## RhPt$_3$Zn$_4$ (P4/mmm, #123)
r2SCAN results
relative mass loss Δm/m$_0$ for the first Zn removal step: 6.9 %

## Zn2AuInO4 (R3m)
r2SCAN results
relative mass loss Δm/m$_0$ for the first Zn removal step: 12.9 %

## ZnGeP$_2$ (P$\bar{4}$m2, #115)
r2SCAN results
relative mass loss Δm/m$_0$ for the first Zn removal step: 32.7 %